We ran r2SCAN on Sb2Te3 (C2/m) and found that its CBM effective mass is 0.15 m₀. We ran r2SCAN on gallium antimonate (GaSbO<sub>4</sub>) (P2<sub>1</sub>2<sub>1</sub>2, No. 18) and found that its CBM effective mass is 0.25 m₀. When barium hafnium sulfide (BaHfS<sub>3</sub>) (Pnma, No. 62) is calculated with r2SCAN+rVV10, the CBM effective mass is 0.38 m₀. When PbGaI5 (P4/n) is calculated with r2SCAN+rVV10, the CBM effective mass is 0.71 m₀. We ran r2SCAN on Ba<sub>2</sub>HfPoO<sub>6</sub> (Fm-3m, No. 225) and found that its CBM effective mass is 1.04 m₀. When LiTaN<sub>2</sub> (R-3m, No. 166) is calculated with r2SCAN, the CBM effective mass is 0.57 m₀. We ran r2SCAN on RbCuO (Pnma, No. 62) and found that its CBM effective mass is 1.29 m₀. When sulvanite copper niobium sulfide is calculated with r2SCAN+rVV10, the CBM effective mass is 1.24 m₀. We ran r2SCAN on LaHgI<sub>5</sub> (Cm, No. 8) and found that its CBM effective mass is 1.00 m₀. We ran r2SCAN on zinc-blende ZnS (F-43m) and found that its CBM effective mass is 0.20 m₀. Experiment gives ZnS (F-43m) an electron mass of 0.34 m_e (zincblende, average mass at zone centre). We ran r2SCAN on B8 barium oxide and found that its CBM effective mass is 0.58 m₀. As measured, BaO (phase not stated) has an electron mass of 0.86 m_e (500 to 700 K, polaron, Hall mobility). We ran r2SCAN+D4 on CuSiSe<sub>2</sub>Br (Pmn2<sub>1</sub>, No. 31) and found that its CBM effective mass is 0.39 m₀.